Simulation summary

GaAl3P4 [Pmm2], -1.5% biaxial strain in the (100) plane
functional: DFT (PBEsol)
computed band-gap energy: 1.24 eV